DFT results

When MnScO3 (space group P21/c) is calculated with r2SCAN+U, the mean Mn on-site force constant is 330 N/m, the mean Sc on-site force constant is 222 N/m and the mean O on-site force constant is 194 N/m. When cubic MnCo₄Se₈ (space group F4̄3m) is calculated with DFT (r2SCAN), the mean Co on-site force constant is 170 N/m, the mean Mn on-site force constant is 153 N/m and the mean Se on-site force constant is 135 N/m. When BaCaZnP2 (space group Cmc21) is calculated with r2SCAN+rVV10, the mean Ba on-site force constant is 73 N/m, the mean Ca on-site force constant is 71 N/m, the mean Zn on-site force constant is 102 N/m and the mean P on-site force constant is 105 N/m. We ran DFT (r2SCAN) on tetragonal CuSr₂Te₂F₂ (space group P4̄m2) and found that its mean Sr on-site force constant is 88 N/m, its mean Cu on-site force constant is 74 N/m, its mean Te on-site force constant is 85 N/m and its mean F on-site force constant is 69 N/m. We ran r2SCAN+U on orthorhombic FeZnF₄ (space group Cmmm) and found that its mean Zn on-site force constant is 171 N/m, its mean Fe on-site force constant is 196 N/m and its mean F on-site force constant is 108 N/m. We ran r2SCAN+rVV10 on tetragonal BiMnBaF (space group P4/nmm) and found that its mean Ba on-site force constant is 84 N/m, its mean Mn on-site force constant is 77 N/m, its mean Bi on-site force constant is 100 N/m and its mean F on-site force constant is 53 N/m. We ran DFT (r2SCAN) on AgZnGaF6 (space group P-31c) and found that its mean Ag on-site force constant is 51 N/m, its mean Zn on-site force constant is 181 N/m, its mean Ga on-site force constant is 366 N/m and its mean F on-site force constant is 124 N/m. When ZnSnAs2 (space group P-4m2) is calculated with r2SCAN+rVV10, the mean Zn on-site force constant is 106 N/m, the mean Sn on-site force constant is 169 N/m and the mean As on-site force constant is 157 N/m. When Cs3Mo2Br9 (space group P63/mmc) is calculated with r2SCAN+U+rVV10, the mean Cs on-site force constant is 23 N/m, the mean Mo on-site force constant is 209 N/m and the mean Br on-site force constant is 68 N/m. We ran DFT (r2SCAN) on tetragonal Zn₄RbAs₃ (space group P4/mmm) and found that its mean Rb on-site force constant is 21 N/m, its mean Zn on-site force constant is 70 N/m and its mean As on-site force constant is 107 N/m. We ran DFT (r2SCAN) on cubic Cr₄ZnCuSe₈ (space group F4̄3m) and found that its mean Cu on-site force constant is 77 N/m, its mean Zn on-site force constant is 96 N/m, its mean Cr on-site force constant is 154 N/m and its mean Se on-site force constant is 133 N/m. We ran r2SCAN+rVV10 on rhombohedral Nd₂(C₃H₂O₆)₃·6H₂O (space group R32) and found that its mean Nd on-site force constant is 266 N/m, its mean H on-site force constant is 245 N/m, its mean C on-site force constant is 823 N/m and its mean O on-site force constant is 482 N/m. When rhombohedral PtPdF₆ (space group R3̄) is calculated with DFT (r2SCAN), the mean Pd on-site force constant is 213 N/m, the mean Pt on-site force constant is 810 N/m and the mean F on-site force constant is 156 N/m. When GaVO4 (space group C2/m) is calculated with DFT (r2SCAN), the mean Ga on-site force constant is 284 N/m, the mean V on-site force constant is 600 N/m and the mean O on-site force constant is 257 N/m. When rhombohedral CaHfO₃ (calcium hafnium oxide) (space group R3̄) is calculated with DFT (r2SCAN), the mean Ca on-site force constant is 140 N/m, the mean Hf on-site force constant is 402 N/m and the mean O on-site force constant is 194 N/m. When C26H20CoN10S2 (space group C2/m) is calculated with r2SCAN+rVV10, the mean Co on-site force constant is 163 N/m, the mean C on-site force constant is 808 N/m, the mean N on-site force constant is 700 N/m, the mean H on-site force constant is 230 N/m and the mean S on-site force constant is 213 N/m. When orthorhombic Nb₂Cs₅S₄Cl₉ (space group Immm) is calculated with r2SCAN+rVV10, the mean Cs on-site force constant is 31 N/m, the mean Nb on-site force constant is 342 N/m, the mean S on-site force constant is 203 N/m and the mean Cl on-site force constant is 59 N/m. When Ta2O5 (space group Cm) is calculated with DFT (r2SCAN), the mean Ta on-site force constant is 526 N/m and the mean O on-site force constant is 258 N/m. We ran DFT (r2SCAN) on trigonal MgBa₃Sb₂O₉ (space group P3̄m1) and found that its mean Ba on-site force constant is 124 N/m, its mean Mg on-site force constant is 128 N/m, its mean Sb on-site force constant is 545 N/m and its mean O on-site force constant is 174 N/m. When orthorhombic InNbO₄ (indium orthoniobate) (space group Pnc2) is calculated with DFT (r2SCAN), the mean In on-site force constant is 254 N/m, the mean Nb on-site force constant is 517 N/m and the mean O on-site force constant is 216 N/m. We ran DFT (r2SCAN) on phi-In₂Ag and found that its mean Ag on-site force constant is 61 N/m and its mean In on-site force constant is 45 N/m. When monoclinic ZnTeO₄ (space group P2/c) is calculated with DFT (r2SCAN), the mean Zn on-site force constant is 134 N/m, the mean Te on-site force constant is 704 N/m and the mean O on-site force constant is 240 N/m. When rhombohedral SrCoSe₂O₈ (space group R3̄) is calculated with r2SCAN+U, the mean Sr on-site force constant is 49 N/m, the mean Co on-site force constant is 164 N/m, the mean Se on-site force constant is 937 N/m and the mean O on-site force constant is 260 N/m. When monoclinic CdCu₂SiSe₃S (space group Cm) is calculated with DFT (r2SCAN), the mean Cu on-site force constant is 60 N/m, the mean Cd on-site force constant is 84 N/m, the mean Si on-site force constant is 233 N/m, the mean Se on-site force constant is 145 N/m and the mean S on-site force constant is 159 N/m. When Pb6SeS5 (space group C2/m) is calculated with r2SCAN+rVV10, the mean Pb on-site force constant is 51 N/m, the mean Se on-site force constant is 66 N/m and the mean S on-site force constant is 54 N/m. When Sc3Ni4Si4 (space group Immm) is calculated with DFT (r2SCAN), the mean Sc on-site force constant is 146 N/m, the mean Ni on-site force constant is 143 N/m and the mean Si on-site force constant is 181 N/m. We ran r2SCAN+rVV10 on orthorhombic Hg₂MgTe₃ (space group Cmc2₁) and found that its mean Mg on-site force constant is 79 N/m, its mean Hg on-site force constant is 62 N/m and its mean Te on-site force constant is 100 N/m. We ran r2SCAN+rVV10 on tetragonal ZnMgTe₂ (space group P4̄m2) and found that its mean Mg on-site force constant is 86 N/m, its mean Zn on-site force constant is 79 N/m and its mean Te on-site force constant is 108 N/m. When triclinic Ni₉CuO₁₀ (space group P1̄) is calculated with r2SCAN+U, the mean Cu on-site force constant is 178 N/m, the mean Ni on-site force constant is 203 N/m and the mean O on-site force constant is 167 N/m. When rhombohedral WCrF₆ (space group R3̄) is calculated with r2SCAN+U, the mean Cr on-site force constant is 447 N/m, the mean W on-site force constant is 440 N/m and the mean F on-site force constant is 149 N/m. We ran DFT (r2SCAN) on rhombohedral La₂O₃ (lanthanum(III) oxide) (space group R3̄c) and found that its mean La on-site force constant is 191 N/m and its mean O on-site force constant is 106 N/m. We ran DFT (r2SCAN) on FeSi-type osmium monosilicide (space group P2₁3) and found that its mean Os on-site force constant is 347 N/m and its mean Si on-site force constant is 229 N/m.